Computed values

Sr5Sn2P6 [Pbam] by r²SCAN+rVV10 and r²SCAN -> average electronic dielectric constant 8.57
GaNbNi [F-43m] by DFT-r2SCAN -> average electronic dielectric constant 28.98